Formula & Symmetry & Case & Method & Remark & Result \\
\hline
BaAgP & P63/mmc & neutral Ag vacancy & r2SCAN meta-GGA & - & total magnetic moment change ΔM upon vacancy formation 0.00 μB \\
Hf$_{8}$Pt$_{8}$In$_{4}$Sb$_{4}$H & P2, no. 3 & no spin & r2SCAN meta-GGA & - & volume per atom 20.6 Å³ per atom \\
K$_{2}$H$_{6}$C$_{3}$(HCO$_{3}$)$_{2}$ & C2/c, no. 15 & - & HSE06 hybrid DFT & - & calculated E$_{g}$ (direct) 6.91 eV \\
Ca$_{2}$Fe$_{9}$Al$_{8}$ & R-3m, no. 166 & (0001) face & RPBE & on the Al side of (0001), nearest to Fe & DFT-RPBE N$_{2}$ dissociation barrier starting from the gas-phase molecule 0.03 eV \\
NiSi & Pmmn, no. 59 & - & r2SCAN meta-GGA & - & average vacancy-set energy 0.88 eV \\
Mg12Cd5GaSe6S12 & Cm & - & HSEsol & - & volume per atom 24.1 Å³ per atom \\
Na$_{2}$MnTeO$_{6}$ & P-31c, no. 163 & - & r2SCAN+rVV10 & - & E$_{form}$ -1.81 eV atom⁻¹ \\
Y$_{6}$Ge$_{17}$ & P-62m, no. 189 & - & r2SCAN meta-GGA & - & density 5.69 g/cm^3; formation energy ΔE$_{cp}$ relative to the most competing phases 102 meV/atom; cohesion energy 4.38 eV atom⁻¹; DOS at E$_{F}$ 0.28 per eV per atom \\